formula & symmetry & case & functional & reciprocal of the direction-averaged inverse hole effective mass [mₑ] \\
\hline
CsCl-type CsBr & Pm-3m & at 2 GPa & PBE & 0.925 \\